Computed values

wurtzite ZnO (space group P63mc), Li on Zn's site next to a vacancy of O, charge 0, spin 1/2, about Cs symmetry, nucleus: Zn with 3 O at 1.93 to 1.94 Å, 3.27 Å from the atom with the most spin / HSE06 hybrid DFT (remark: this charge is never the stable one) / ⁶⁷Zn electric quadrupole coupling e²qQ/h: 41.8 MHz / quadrupolar asymmetry parameter ηQ: 0.01 / Voronoi spin population of the atom: 0.179 electrons / s-projected spin magnetization within the atom's PAW sphere: 0.021 electrons / p-projected spin magnetization within the atom's PAW sphere: 0.029 electrons / integrated d spin density inside the atomic PAW sphere: 0.007 electrons